Calculated properties

Formula, Case, Method, Remark, Result
"perovskite-type SrTiO₃ with 2 Y and 1 vacancy, both on the Sr sublattice, per 4 formula units", "most stable configuration found, stress-free, Pm symmetry, pseudocubic setting (a ≤ b ≤ c)", r²SCAN+rVV10, not checked against measurements; omits the quantum motion that keeps real SrTiO3 non-polar; includes local shifts around the defects, mean polar displacement of Ti along a 0.042 Å; mean polar displacement of Ti along b 0.142 Å; mean polar displacement of Ti along c 0.000 Å
perovskite SrTiO3, "(001) film clamped to the lattice of CaRuO3, space group I4cm, pseudocubic axes a ≤ b", PBEsol, not checked against measurements; omits the quantum motion that keeps real SrTiO3 non-polar, mean polar displacement of Ti along a 0.000 Å; mean polar displacement of Ti along b 0.000 Å; mean polar displacement of Ti along c 0.118 Å
rutile TiO2 with 1 Te for Ti in 8 formula units, "stress-free, space group Cm, the ideal rutile cell's axes a ≤ b", r²SCAN+rVV10, not checked against measurements; functionals disagree on whether it's polar; undoped rutile TiO2 comes out much too soft; includes local shifts around the defects, mean polar displacement of Ti along a 0.004 Å; mean polar displacement of Ti along b 0.004 Å; mean polar displacement of Ti along c 0.008 Å
Ba-substituted perovskite SrTiO₃ (3 Ba on Sr sites per 4 formula units), "lowest arrangement found, (001) film at +1% biaxial strain, space group Pmm2, pseudocubic axes a ≤ b", LDA, not checked against measurements; for one orientation of the dopants; omits the quantum motion that keeps real SrTiO3 non-polar; includes local shifts around the defects, mean polar displacement of Ti along a 0.102 Å; mean polar displacement of Ti along b 0.102 Å; mean polar displacement of Ti along c 0.000 Å
rutile polymorph of TiO₂, "(100) film at +2% biaxial strain, space group Pnn2, the ideal rutile cell's axes", PBEsol, not checked against measurements; functionals disagree on how polar it is; undoped rutile TiO2 comes out much too soft, mean polar displacement of Ti along a 0.000 Å; mean polar displacement of Ti along b 0.000 Å; mean polar displacement of Ti along c 0.118 Å
rutile-type TiO₂ with 3 Hf substituted for Ti per 8 formula units, "one quasi-random arrangement, cell and ions relaxed, Imm2, parent rutile cell axes chosen with a ≤ b", PBEsol, not checked against measurements; undoped rutile TiO2 comes out much too soft; includes local shifts around the defects, mean polar displacement of Ti along a 0.098 Å; mean polar displacement of Ti along b 0.098 Å; mean polar displacement of Ti along c 0.000 Å
rutile TiO2 with 6 Ge for Ti in 8 formula units, "one quasi-random cell, stress-free, space group Imm2, the ideal rutile cell's axes a ≤ b", PBEsol, not checked against measurements; undoped rutile TiO2 comes out much too soft; includes local shifts around the defects, mean polar displacement of Ti along a 0.000 Å; mean polar displacement of Ti along b 0.000 Å; mean polar displacement of Ti along c 0.003 Å; ionic polarization from formal charges 0.7 μC/cm²
oxygen-deficient Sr-doped rutile TiO₂ (2 Ti-site Sr and 2 O vacancies in 8 f.u.), "lowest-energy configuration in the search, zero-stress geometry, symmetry P1, a ≤ b along the parent rutile axes", r²SCAN+rVV10, not checked against measurements; the rutile cell is probably only metastable; the rutile cell is partly reconstructed; functionals give different forms of the rutile cell; undoped rutile TiO2 comes out much too soft; includes local shifts around the defects, mean polar displacement of Ti along a 0.025 Å; mean polar displacement of Ti along b 0.004 Å; mean polar displacement of Ti along c 0.054 Å; ionic polarization from formal charges 20.1 μC/cm²